formula; space group; system; method; remark; result; expt.
(11-20)-oriented ordered GaP0.6As0.4 surface; R3m; 5.9 Å slab; r²SCAN+D4; -; valence band maximum below the vacuum level 5.48 eV; -
SnSb2S2Te2; -; neutral Sb vacancy defect (next to 3 S and 3 Te) in a sheet, supercell of 28 atoms at an in-plane biaxial strain of -0.5%; optB86b-vdW; doubtful: the moment doesn't fit the electron count, so bands are partly filled on this k-mesh; "cell spin magnetic moment 0.555 μB; highest spin moment of any atom 0.038 μB"; -
ordered HgSe0.8Te0.2; I-4m2; -; GGA-PBEsol; doubtful; "polycrystalline shear modulus in the Voigt-Reuss-Hill approximation 13.71 GPa; VRH-averaged elastic modulus E 37.63 GPa; c11 73.92 GPa; c12 31.12 GPa; c13 43.83 GPa; c33 58.09 GPa"; -
MgCa3Se4; Pm-3m; -; SevenNet-0 (machine-learned potential); -; average volume per atom 25.1 A^3/atom; -
(110)-oriented WTa surface; Cmme; 7.9 Å slab; r²SCAN; -; calculated band gap Eg 0.00 eV; -
InSb3S3Te3; -; free-standing 2D crystal; HSE06@PBE; doubtful; EA 4.66 eV; -
SnPb4MgS6; P2/m; -; SevenNet-l3i5 (machine-learned potential); -; incompressibility 55 GPa; -
RuCuAl4; P4/nmm; (100) surface, 10.3 Å film; r²SCAN+SOC; -; WF 4.41 eV; -
(11-20)-oriented WC-type MoP surface; -; 8.1 Å slab; optB86b-vdW; -; DOS within ~0.2 eV of EF 0.918 states/eV per atom; -
Ni2Fe3; -; thin (001)-oriented layer, ~13 Å thick ({100} of the parent tetragonal lattice), outermost Ni replaced by Pt; r²SCAN+rVV10; -; WF 4.96 eV; -
MoTaS4; P-6m2; Nb replacing Ta, 1/4 substitution; r²SCAN+rVV10; doubtful; DOS within ~0.4 eV of EF 0.324 states/eV per atom; -
(11-20)-oriented rhombohedral GeTe surface; -; 16.6 Å slab; GGA-PBE; -; EA 4.03 eV; GeTe (R3m): electron affinity = 4.2 eV (2e+20 carriers per cm³, from Al-Al2O3-GeTe junction, tunnelling)
pyrite-type PdSe2; -; -; r²SCAN; -; "lattice parameter along the a axis 6.237 Å; crystal density 7.237 g/cm³; mean nearest-neighbour (NN) spacing 2.466 Å; shortest nearest-neighbor distance 2.390 Å"; PdSe2 (distorted pyrite-type orthorhombic, Pbca): density = 6.77 g/cm³
(110)-oriented ordered Hf0.5Zr0.5O2 surface; I4_1/a; 7.1 Å slab; RPBE; doubtful: it includes the strain energy of another functional's geometry; surface formation energy 0.67 J m-2; -
(100)-oriented tetragonal rutile SnO2 surface; -; 11.9 Å slab; PBEsol+D3(BJ); -; valence band maximum below the vacuum level 8.06 eV; SnO2 (P42/mnm): ionisation energy = 7.9 eV (valence band maximum relative to vacuum)
Ge3CSi6; Cm; -; GGA-PBE; -; average volume per atom 19.2 A^3/atom; -